DFT results

We ran r²SCAN on NbTa₂MnS₆ (space group P1̄, #2) (remark: the magnetic order is undecided) and found that its maximum local magnetic moment is 4.14 μ_B, its J_s is 0.00 T, its unsigned degree of spin polarisation at E_F is 0.00 % and its ferromagnetic stabilization energy relative to the lowest competing magnetic order is -4 meV per magnetic atom.

When Gd₂CF₂ (space group P3̄m1, #164) is calculated with r²SCAN, the thermal-conductivity-weighted median phonon mean free path at 300 K from r2SCAN BTE calculations is 22.3 nm and the four-phonon scattering fraction for heat-carrying modes at 300 K from the Boltzmann transport equation with r2SCAN is 6.4 %.

We ran r2SCAN+D4 on CdCN₂ (space group P6₃/mmc, #194) and found that its magnetic moment per atom is 0.00 μB per atom.

We ran r²SCAN on ZnAu₃Ag₄ (space group P4/mmm, #123) and found that its V/N is 16.9 Å3/atom.